Simulation summary

When gaseous IrCp(thf) (name: (cyclopentadienyl)(tetrahydrofuran)iridium) is calculated with r2SCAN-D4//ωB97X-D3(BJ) (remark: not checked against measurements; a ground state's spin is unsure), the vertical ionization energy is 5.50 eV, the adiabatic ionization energy is 5.27 eV, the adiabatic electron affinity (the anion is in loosely held pieces) is 0.33 eV and the anion vertical detachment energy (the anion is in loosely held pieces) is 1.59 eV.